Simulation summary

Substitutional Cl on the Se site (site 2 of 4) in Hf2ZrSnSe8 in P2/m, monoclinic (1 in every 16 substituted) was studied in r2SCAN+D3(BJ), where its D(E) averaged from about 0.4 eV below to about 0.4 eV above EF equals 0.134 states/eV per atom.

Within r2SCAN, the neutral Au vacancy (7-fold site) in SrAu3Sn3 in Pmmn, orthorhombic (28-atom host supercell) is found to have a D(E) averaged from about 0.4 eV below to about 0.4 eV above EF of 0.331 states/eV per atom.

AgAlSeS in I212121 was studied in GAM, where its volume equals 24.5 Å³/atom.

The (101) surface of Pt4Pd5Ge4 in I4/m (3.7 Å film) was studied in r2SCAN, where its surface energy σ equals 1.37 J/m^2.